orthorhombic LiNO2 (Imm2) | r²SCAN+D4 | net spin moment: 0.00 μB per atom
cubic AlRuMg2 (F-43m) | r2SCAN | net spin moment: 0.00 μB per atom
tetragonal ScCa2Si2 (P4/mbm) | r2SCAN | net spin moment: 0.00 μB per atom
rhombohedral AlIr2Sr (R-3m) | r2SCAN | net spin moment: 0.00 μB per atom
tetragonal RuMg2Y2 (I4/mmm) | r²SCAN+rVV10 | net spin moment: 0.00 μB per atom
orthorhombic La2SrO4 (Pnma) | r2SCAN | net spin moment: 0.00 μB per atom
tetragonal NbLi2KS4 (I-42m) | r2SCAN | net spin moment: 0.00 μB per atom
monoclinic InKGe2O6 (C2/c) | r2SCAN | net spin moment: 0.00 μB per atom
rhombohedral AgCsCl2 (R-3m) | r2SCAN | net spin moment: 0.00 μB per atom
monoclinic CrInBr3 (C2/c) | r²SCAN+rVV10 | net spin moment: 0.00 μB per atom
orthorhombic germanium(II) bromide (GeBr2) (Pmn2_1) | optB86b-vdW | net spin moment: 0.00 μB per atom
orthorhombic NiYGe2 (Immm) | r2SCAN | net spin moment: 0.00 μB per atom
SrBC3N3 (R-3c) | r2SCAN | net spin moment: 0.00 μB per atom
trigonal Zr2NaS3 (P-3m1) | r2SCAN | net spin moment: 0.00 μB per atom
ZnC2PH6Cl (P21/c) | r²SCAN+rVV10 | net spin moment: 0.00 μB per atom
cubic Au3Rb4 (I-43d) | r2SCAN | net spin moment: 0.00 μB per atom